Computed values

DD-RSH-CAM predicts that Fe substituting for La (Fe_La) in A-La2O3 has a nearest-neighbor Fe-O distance (charge state +3) of 1.89 angstrom, a Δr(Fe) from the lattice site, q = +3 of 0.63 angstrom, a nearest-neighbor Fe-O distance (charge state +2) of 1.89 angstrom, a Δr(Fe) from the lattice site, q = +2 of 0.63 angstrom, a nearest-neighbor Fe-O distance (charge state 0) of 1.89 angstrom and a Δr(Fe) from the lattice site, q = 0 of 0.75 angstrom.